Simulation summary

At the r²SCAN level, SiTc2U in Fm-3m, no. 225 shows a highest magnetic moment on any atom of 1.33 μB, a Js of 0.00 T, a magnitude of the spin polarisation P at the Fermi energy of 0.0 % and an energy by which FM order is favored over the best competing order of -58.1 meV per magnetic atom.
At the r2SCAN+rVV10 level, Cr2S2Se in Immm, no. 71 shows a highest magnetic moment on any atom of 2.73 μB, a Js of 0.00 T and an energy by which FM order is favored over the best competing order of -22 meV per magnetic atom.
According to r²SCAN, GdH3Ni in Cmcm, no. 63 has a highest magnetic moment on any atom of 6.90 μB, a Js of 1.92 T, a magnitude of the spin polarisation P at the Fermi energy of 1 % and an energy by which FM order is favored over the best competing order of 15 meV per magnetic atom.
According to r²SCAN, InTh2 in P63/mmc, no. 194 (remark: the magnetic order is undecided) has a highest magnetic moment on any atom of 0.15 μB, a Js of 0.05 T, a magnitude of the spin polarisation P at the Fermi energy of 15 % and an energy by which FM order is favored over the best competing order of 0.7 meV per magnetic atom.
According to r²SCAN, GdH2IrSn in P63/mmc, no. 194 (remark: the magnetic order is undecided) has a highest magnetic moment on any atom of 7.00 μB, a Js of 1.17 T, a magnitude of the spin polarisation P at the Fermi energy of 13 % and an energy by which FM order is favored over the best competing order of 0.0 meV per magnetic atom.
According to r²SCAN, Ir2Rh6Sc in Immm, no. 71 (remark: the magnetic order is undecided) has a highest magnetic moment on any atom of 0.19 μB, a Js of 0.10 T, a magnitude of the spin polarisation P at the Fermi energy of 11 % and an energy by which FM order is favored over the best competing order of 1.8 meV per magnetic atom.
According to r2SCAN+rVV10, ILa2Pt2 in P63/mmc, no. 194 (remark: the magnetic order is undecided) has a highest magnetic moment on any atom of 0.07 μB, a Js of 0.05 T, a magnitude of the spin polarisation P at the Fermi energy of 26 % and an energy by which FM order is favored over the best competing order of 2 meV per magnetic atom.
At the r²SCAN level, Ra2AuPb in Fm-3m shows a highest magnetic moment on any atom of 0.50 μB, a Js of 0.07 T, a magnitude of the spin polarisation P at the Fermi energy of 67 % and an energy by which FM order is favored over the best competing order of 36 meV per magnetic atom.
According to r2SCAN+rVV10, CaHgMnP2 in P21/m, no. 11 has a highest magnetic moment on any atom of 3.86 μB, a Js of 0.00 T and an energy by which FM order is favored over the best competing order of -293.6 meV per magnetic atom.
According to r²SCAN, CFGdN2 in Cmcm, no. 63 has a highest magnetic moment on any atom of 6.88 μB, a Js of 0.00 T and an energy by which FM order is favored over the best competing order of -1 meV per magnetic atom.
At the r²SCAN level, Ba3PtN in Cmcm shows a highest magnetic moment on any atom of 0.06 μB, a Js of 0.06 T and a magnitude of the spin polarisation P at the Fermi energy of 27 %.
At the r2SCAN+rVV10 level, Ac2H in R3m, no. 160 shows a highest magnetic moment on any atom of 0.06 μB, a Js of 0.06 T, a magnitude of the spin polarisation P at the Fermi energy of 13 % and an energy by which FM order is favored over the best competing order of 117 meV per magnetic atom.